Simulation summary

Li2ScGaCl6 (R3) / r2SCAN / E<sub>f</sub>: -1.9 eV/atom
Ca3RuGa3Ge2 (P-62m) / r2SCAN / average volume per atom: 20 Å³/atom
copper americium bromide (CuAmBr<sub>6</sub>) (C2/m, no. 12) / r²SCAN+U+rVV10 / N(E<sub>F</sub>): 0.18 per eV per atom
Rb2Tl2PoO6 (C2/m) / r2SCAN / conduction-band density-of-states effective mass: 2.6 m_0 / effective density of states at the conduction band edge at 300 K: 1.1e+20 per cm³ / energy offset of the second conduction band from the first: 0.95 eV / m<sub>h</sub>: 11 m_0 / m<sub>dh</sub>*: 17 m_0 / effective density of states in the valence band at 300 K: 1.8e+21 per cm³